Within v2-sregTM, orthorhombic V₂TiReS₈ [No. 25] is found to have a net magnetic moment μ of 0.10 μB/atom.
OsCuC5N6O [I4mm] was studied in SOGGA11, where its directional harmonic mean hole mass ⟨1/m_h*⟩⁻¹ equals 2.355 mₑ, its largest local spin magnetic moment μ_spin equals 0.680 μB and its median ħω of optical transitions equals 6.241 eV.
cubic Cr₂Ru [No. 227] was studied in r²SCAN, where its cell parameter a equals 6.607 Å, its calculated density equals 9.447 g/cm3, its mean nearest-neighbour distance equals 2.470 Å, its min. Ru–1NN distance equals 2.739 Å and its distance from Ru to its farthest first-shell neighbor equals 2.861 Å.
Within Hartree-Fock, rhombohedral Ge₄SeF₆ [No. 146] is found to have a theoretical bandgap of 9.43 eV.
tetragonal NaAuC₂ [No. 123] (biaxially strained by +2% in the (001) plane) was studied in r²SCAN, where its theoretical minimum vertical band gap equals 1.454 eV.
orthorhombic Cd₃STe₂ [No. 44] (biaxially strained by -3% in the (001) plane, cell otherwise fixed) was studied in SOGGA, where its electron effective mass equals 0.08 mₑ.
tetragonal Ba₃Sc₂Cr₂As₂O₅ [No. 139] was studied in r²SCAN (remark: doubtful: it includes the strain energy of another functional's geometry), where its formation energy per atom equals -2.52 eV atom⁻¹.
Within EV93, orthorhombic Pb₂MgSe₃ [No. 71] (biaxially strained by +1% in the (001) plane) is found to have a directional harmonic mean hole mass ⟨1/m_h*⟩⁻¹ of 0.239 mₑ.
hexagonal Pd₅Pt [No. 189] (using the Pd₅Ni cell parameters) was studied in MACE-MPA-0 (machine-learned potential), where its single-crystal elastic constant C44 equals 52.03 GPa, its Hill-averaged Poisson ratio equals 0.371, its polycrystalline longitudinal sound velocity equals 4.557 km s⁻¹, its aggregate shear-wave velocity V_S equals 2.063 km s⁻¹ and its Debye temperature from elastic wave velocities equals 281.7 K.
monoclinic Cd₅HgS₃TeSe₂ [No. 8] was studied in r²SCAN, where its theoretical bandgap equals 0.62 eV.
cubic Pt₃Al [No. 221] (biaxially strained by +1% in the (111) plane) was studied in LAK, where its V/N equals 15.3 Å³/atom.
Within r2SCAN+SOC, tetragonal BaPt₂P [No. 141] (biaxially strained by +4.5% in the (110) plane, cell otherwise fixed) is found to have a density of states N(E) averaged over approximately E_F ± 0.2 eV of 0.334 states/eV per atom.